Q: What does HSE03 give for rhombohedral AlGaIn₂O₆ (R3) ((101̄0) biaxial strain, ε = +4.5%)?
A: The calculated band-gap energy is 2.97 eV.

Q: What does PBE give for orthorhombic Mg₂S₃SeZn₂ (Amm2) ((100) biaxial strain, ε = +1%)?
A: The maximum distance from S to its first-shell neighbors is 2.496 Å and the strain along the (100) plane normal is -0.725 %.

Q: What does PBEsol give for trigonal LaO₃Y (P3m1)?
A: The single-crystal elastic constant C33 is 151.9 GPa, the single-crystal elastic constant C44 is 72.08 GPa, the ν_VRH is 0.363, the v_L (polycrystal) is 5.458 km/s, the transverse sound velocity v_t of the polycrystalline aggregate is 2.528 km/s and the Debye characteristic temperature from elastic data is 346.6 K.

Task: estimate the r2SCAN+SOC result for Au4Al5In3 (P-42m) (remark: doubtful: it includes the strain energy of another functional's geometry).
Answer: E_f -0.41 eV per atom

Q: What does rSCAN give for tetragonal Ba₂O₆TiZr (P4/mmm) (remark: doubtful: it includes the strain energy of another functional's geometry)?
A: The E_f is -3.54 eV per atom.

Task: estimate the GLLB-SC result for zinc-blende AlAs (F4̄3m) ((001) biaxial strain, ε = +0.5%) (remark: doubtful: the result may have an error that comes from the set-up or the analysis).
Answer: effective mass of electrons 0.34 m_0
In the lab, unstrained AlAs (F-43m) shows an electron mass of 0.71 m_e (density-of-states, X minimum).

Q: What does LDA give for trigonal As₂Ge₂Te₅ (P3̄m1)?
A: The V/N is 25.7 A^3/atom.

Task: estimate the PBE result for cubic C (Fd3̄m) ((001) biaxial strain, ε = +0.5%).
Answer: D_calc 3.466 g cm⁻³, mean nearest-neighbor separation 1.552 Å, d_min(C–first shell) 1.552 Å, maximum distance from C to its first-shell neighbors 1.552 Å and strain along the (001) plane normal -0.120 %
As measured, unstrained C (cubic, Fd-3m) has a density of 3.51 g/cm³.